DFT results

crystal & symmetry & system & functional & remark & result \\
\hline
Pt$_2$Al$_3$ & No. 164 & exactly stoichiometric & PBEsol + transition-state theory with r2SCAN vibrations & the same calculation in r2SCAN missed its lab check on diffusion in compounds; a lower path may exist & local Arrhenius slope −k$_B$ ∂ln D/∂(1/T) at 300 °C for net-transport, non-tracer D of Pt along c 4.31 eV; base-10 logarithm of the net-transport diffusion coefficient of platinum along [001], as distinct from its tracer value, in cm²/s at 100 °C -57.9; base-10 logarithm of the net-transport diffusion coefficient of platinum along [001], as distinct from its tracer value, in cm²/s at 300 °C -37.6; base-10 logarithm of the net-transport diffusion coefficient of platinum along [001], as distinct from its tracer value, in cm²/s at 400 °C -32.0 \\
neutral N atom interacting with a neutral Ga atom in vacuum & - & lowest-energy state found, with respect to the isolated atoms & scalar-relativistic PBE0 & not checked against measurements & interaction energy at a separation of 0.4 Å 860.4 eV; interaction energy at a separation of 0.45 Å 602.9 eV; interaction energy at a separation of 0.5 Å 430.7 eV; interaction energy at a separation of 0.6 Å 233.4 eV; interaction energy at a separation of 0.7 Å 135.0 eV; interaction energy at a separation of 0.8 Å 81.21 eV \\
tetragonal P42/nmc ZrO$_2$ with Ti substituting 6.25% of the cations & - & epitaxially strained to the (111) plane of the polar phase at +2% biaxial strain, in its own lowest-energy orientation, single Zr$_{30}$Ti$_2$O$_{64}$ SQS & r2SCAN+rVV10 & not checked against measurements; the tetragonal cell is distorted, and is tetragonal only on average & mean high-frequency relative permittivity 5.11 \\
MoO$_2$Br on Si-terminated hexagonal MoSi$_2$(10$\bar{1}$1) & - & - & rev-vdW-DF2 & - & shortest interfacial Mo–Si bond, adsorbate Mo to surface Si 2.46 angstrom; shortest Mo(adsorbate)–Mo(surface) bond length 2.79 angstrom; shortest interfacial O–Si bond, adsorbate O to surface Si 1.68 angstrom; shortest interfacial O–Mo bond, adsorbate O to surface Mo 2.18 angstrom; d(Mo–Br) in the adsorbate 2.43 angstrom; longest molybdenum-oxygen bond length in the adsorbate 1.99 angstrom \\
interface of hexagonal close-packed ruthenium (0001) with face-centered cubic rhodium (111) & - & the lowest in energy of 3 small samples, listed from the bottom up, strained by up to 0.3%, close-packed rows parallel, with about 50% of the atoms exchanged at random between the two interfacial planes & RPBE & the same calculation in r2SCAN missed its lab check; the mixing is imposed, and needn't be stable & W$_{ad}$ (Rh on Ru, demixing energy included) 4.22 J m-2 \\
O interstitial in amorphous In-Ga-Zn-O (In:Ga:Zn = 3:1:2) & - & at a site where it rests at charge 0 as a peroxide ion, with O bonded to Ga at 1.95 Å, Zn at 2.38 Å, and O bonded to Zn at 1.98 Å, In at 2.40 Å, In at 2.50 Å, Fermi level at the conduction band minimum, against ½O2 & r²SCAN & a learned potential made the glass; not checked against measurements, and a related check on crystals missed; one site in one model & formation energy at charge 0 0.38 eV \\
isolated Pt adatom on 2 ML of pseudomorphic Pt on Ru(0001) & - & - & RPBE & not checked against measurements; the added element's arrangement is assumed & hopping barrier along the easiest diffusion direction 0.227 eV \\
the Σ17 (410)[001] symmetric tilt grain boundary in fcc Ir & - & - & PBEsol + SOC + Landauer transport & the same calculation in r2SCAN missed its lab check & Sharvin-corrected specific resistance 0.659 fΩ m²; R̄ 56.1 %; Landauer G/A 0.8513 ×10¹⁵ S/m² \\
dissociation step Al(N(CH$_3$)$_2$)Cl_ads → Al(N(CH$_3$)$_2$)_ads + Cl_ads at the Al/Co-terminated (110) face of CoAl & - & - & rev-vdW-DF2 & - & TS Al···Cl distance (bond cleavage) 2.63 angstrom; abs(ν$_{imag}$) at the TS, rigid slab 81 cm-1; q$_{ads}$(TS), net Bader charge 0.28 e; ZPE correction to E$_a$,fwd -0.02 eV \\
monoclinic HfO2 & P21/c & interstitial Ti, charge -1, spin 1/2, about C1 symmetry & DD-PBE0 on HSE06 geometries & - & net unpaired spin on all hafnium atoms combined 0.32 electrons; net unpaired spin on all oxygen atoms combined 0.21 electrons; net unpaired spin on all titanium atoms combined 0.47 electrons \\
neutral Zn atom interacting with a neutral Mo atom in vacuum & - & vs. E$_{cm}$, classical scattering on the repulsive part of V(r), lowest state found & scalar-relativistic LDA & not checked against measurements & diffusion cross section at 100 eV 4.08 Å²; diffusion cross section at 300 eV 2.53 Å²; diffusion cross section at 1000 eV 1.40 Å²; diffusion cross section at 3000 eV 0.761 Å² \\
the gas-phase dissociation SbH2Me → SbH2 + CH3 & - & - & B2GP-PLYP-D3(BJ)//ωB97X-D3(BJ) & not checked against measurements & bond cleavage energy at 0 K 2.32 eV \\
HfN & Fm-3m & F migration by the interstitial mechanism & r2SCAN+rVV10 + harmonic transition-state theory on rescaled r2SCAN geometries and vibrations & not checked against measurements; most of the impurity would be trapped at vacancies, so a measured diffusivity would be lower & log₁₀ D (D in m²/s) at 100 °C -32.2; log₁₀ D (D in m²/s) at 400 °C -20.6; log₁₀ D (D in m²/s) at 800 °C -15.2; Arrhenius activation energy E$_a$ of diffusion at 400 °C 1.93 eV; log10 of the diffusion pre-exponential factor D$_0$ (m²/s) at 400 °C -6.1 \\
bulk ZnO (P63mc) in which bromine occupies 2.78% of the oxygen positions (impurity density 1.2×10²¹ cm⁻³) & - & periodic charge-neutral doping, pristine r2SCAN lattice constants, SOC not included & LAK on r2SCAN geometries & the same calculation in HSE06 missed its lab check & Burstein–Moss shift ΔE$_{BM}$ (undoped host, rigid bands, same electron concentration) 1.319 eV; Drude effective mass of the dopant-free host with as many conduction electrons, modelled with rigid bands 0.469 m_e; unscreened ħω_p (undoped host, rigid bands, same electron concentration) 1.86 eV \\
reactant complex of the gas-phase reaction Ru(dmbd)(CO)2 + C6H5OH → RuH(OC6H5)(dmbd)(CO)2 & - & singlet; second reactant: a molecular model of a phenolic hydroxyl; surface modeled: an oxidised carbon mask, or a resist; dmbd: 2,3-dimethylbutadiene & ωB97X-D3(BJ) & - & entropy change from the isolated reactants at 298 K and 1 bar -195.7 J/(mol K); Ru–C bond length for the shorter additional bond between the two reactants 2.44 angstrom; bond order (Mayer) of the shorter extra ruthenium–carbon bond joining the two reactants 0.31; length of the longer additional bond between the reactants (Ru-C) 2.56 angstrom; Ru-C Mayer bond index for the longer of the additional bonds between the reactant fragments 0.24; Hirshfeld charge of the first reactant fragment -0.07 e \\
elementary step AlHI$_2$* + * → AlHI* + I* on Cu(111) & - & - & rev-vdW-DF2 & this method puts whole depositions too far uphill; an adsorbate has partly split & ΔE$_{rxn}$ (species adsorbed separately) 0.02 eV \\
α-quartz SiO2(10-10) with 7.6 vicinal silanols per nm² & - & reaction O-H* + HfCl4 → O-HfCl3* + HCl (first ligand exchange), 1.31 nm² cell & transition-state theory on rev-vdW-DF2//r2SCAN+rVV10 & r2SCAN+rVV10 missed its lab check on barriers; a lower path may exist & base-10 logarithm of the rate constant (s⁻¹) at 300 °C, with the adsorbed state as the initial state 7.9; base-10 logarithm of the rate constant (s⁻¹) at 400 °C, with the adsorbed state as the initial state 8.7 \\
step HF* + O* → OH* + F* on the (111) facet of Mo & - & - & rev-vdW-DF2 & this method missed its lab check & activation energy relative to the separately adsorbed reactants 0.22 eV \\
an isolated pair of neutral Sc and Se atoms & - & lowest electronic state found, spin-unrestricted & scalar-relativistic r2SCAN & - & expectation value of the S² operator with the atoms 0.6 Å apart 0.76; expectation value of the S² operator with the atoms 0.7 Å apart 0.75; expectation value of the S² operator with the atoms 0.8 Å apart 0.75; expectation value of the S² operator with the atoms 0.9 Å apart 0.75; expectation value of the S² operator with the atoms 1 Å apart 3.76; expectation value of the S² operator with the atoms 1.1 Å apart 3.76 \\
shorted capacitor of wurtzite Al0.67Sc0.33N (0001) on Pt(111) and under Al(111) & - & 8 cation planes thick, ordered alloy with zigzag chains of the rarer cation, fcc Pt and fcc Al strained to fit the film, abrupt single-domain model, at the top electrode & LDA on r2SCAN+rVV10 geometries & the same calculation in r2SCAN+rVV10 missed its lab check; an electrode reconstructed; includes any change in the interface's bonding & n-type SBH difference between polarization states (away from minus toward the electrode) 0.11 eV \\
H-passivated Ge(111) & - & reaction SiHCl3(g) + H* → SiHCl2* + HCl(g) (exchange with a surface group; the two bonds swap partners) at a surface Ge atom, 1.25 nm² simulation cell & ωB97M-V//r2SCAN+rVV10 & not checked against measurements & ΔE$_{ads}$ before reaction (negative if bound) -0.31 eV; reaction energy from separated reactants to separated products 0.42 eV; reaction energy from separated reactants to adsorbed products, before desorption 0.21 eV; desorption energy of the gas-phase product 0.22 eV \\
the gas-phase reaction InH2(vinyl) → InH + C2H4 & - & - & CCSD(T)//PBE0-D3(BJ) & not checked against measurements & enthalpy of activation at 298 K (one step) 217.4 kJ mol⁻¹ \\
reaction in which aqueous F⁻ cleaves the Si-H bond of SiH$_3$-H & - & 1 M etchant, 3 more waters treated explicitly, associative channel & r2SCAN-D4/SMD//B3LYP-D4 & this method missed its lab check & free energy of activation ΔG$_{act}$ (25 °C, max. rise from reactants or any prior minimum) 90.8 kJ mol⁻¹; log10 k (Eyring, per bond, k in s⁻¹, 25 °C, 1 M etchant) -3.1 \\
SrTiO$_3$-based perovskite alloy with 1 La on the Sr sublattice and 1 Al on the Ti sublattice per 4 formula units & - & lowest arrangement found, (001) film clamped to the lattice of SrVO3, space group P2, pseudocubic axes a ≤ b & LDA & the same calculation in r2SCAN+rVV10 missed its lab check; for one orientation of the dopants; r2SCAN+rVV10 missed a lab check of how strain shifts anatase's soft mode; omits the quantum motion that keeps real SrTiO3 non-polar & a-axis soft-mode frequency 101 cm-1; soft-mode wavenumber along b 65 cm-1; soft-mode frequency ω$_s$ in the c direction 154 cm-1; relative weight of the soft mode in the phonon part of the permittivity (E ∥ a) 0.12; fractional soft-mode contribution to ε$_{ion}$ along b 0.11; relative contribution of the soft mode to the lattice dielectric constant along c 0.11 \\
Al$_{0.67}$Sc$_{0.33}$N in the flat-layer P6_3/mmc-type hexagonal structure (planarity imposed), 8.33% of cation sites occupied by Ga & - & Al$_{28}$Sc$_{16}$Ga$_4$N$_{48}$ SQS supercell, one configuration, coherent with wurtzite (0001) at +2% biaxial strain & PBEsol & not checked against measurements & energy referenced to the wurtzite film 96.4 meV per formula unit \\
t-ZrO$_2$ (101) slab in vacuum (P42/nmc, 5 cation layers) & - & indices based on a 3.6 × 3.6 × 5.2 Å unit cell, Cl substituted for 1 O per 45 Å² on each face, 2 Cl per O removed & r2SCAN+rVV10 & not checked against measurements; the k-mesh can miss a band edge & IP (average of both sides) 7.85 eV; electron affinity referenced to the mean vacuum level of the two surfaces 3.95 eV; theoretical electronic band gap (counting any surface states) 3.91 eV \\
amorphous In-Ga-Zn oxide (In:Ga:Zn = 1:3:6) & - & O atom (bonded to 1 In and 2 Zn; 2.99 Å from the defect) at an O vacancy holding two H (charge 0; as two H on metals; the missing O was bonded to 1 Ga and 3 Zn; nearest metals Zn at 2.0 Å, Zn at 2.1 Å, Ga at 2.6 Å, Zn at 2.8 Å and Zn at 3.3 Å) & HSE06 on r2SCAN geometries & such values missed their lab check; a learned potential made the glass & ¹⁷O quadrupolar coupling constant C_Q 5.54 MHz \\
w-GaN:B with B at 8.33% of cation sites & - & (0001) epitaxial film, -3% biaxial strain, alloy modeled by one Ga$_{44}$B$_4$N$_{48}$ SQS & r2SCAN+rVV10 & - & average Born effective charge of Ga perpendicular to the c axis 2.58 e; average cc component of the Born effective charge tensor of Ga 2.75 e; average Born effective charge of B perpendicular to the c axis 2.32 e; average cc component of the Born effective charge tensor of B 2.53 e; average Born effective charge of N perpendicular to the c axis -2.56 e; average cc component of the Born effective charge tensor of N -2.73 e \\
gaseous WO2(NMe2)2 & - & name: bis(dimethylamido)dioxotungsten & ωB97X-D3(BJ) & - & zero-point vibrational energy 4.675 eV \\
an adlayer of CN on Rh(211) & - & 1.07 nm² cell & rev-vdW-DF2 & - & eΦ at an adsorbate coverage of 5.6 per nm² 6.73 eV; average QTAIM (Bader) charge per adsorbate at 5.6 nm⁻² -0.56 e; eΦ at an adsorbate coverage of 7.5 per nm² 7.20 eV; average QTAIM (Bader) charge per adsorbate at 7.5 nm⁻² -0.53 e; eΦ at an adsorbate coverage of 8.4 per nm² 7.28 eV; average QTAIM (Bader) charge per adsorbate at 8.4 nm⁻² -0.52 e \\
corundum (aluminum oxide) & - & Ge substituting for Al, atoms exchanged with reservoirs of the pure elements & rev-vdW-DF2 with HSE06 band edges & not checked against measurements & formation energy with the Fermi level at midgap 5.03 eV; q minimizing the formation energy E$_f$(q) at E$_F$ = E$_g$/2 above the VBM 1 e \\
metal–insulator–metal stack of a-HfO$_2$ between TaN(001) electrodes, with 4.8 more O atoms per nm² & - & interface-2 & r²SCAN & one small model of the interface; the same calculation in HSE06 failed its lab check on electron barriers & hole injection barrier from the electrode Fermi level into the oxide valence band 3.31 eV \\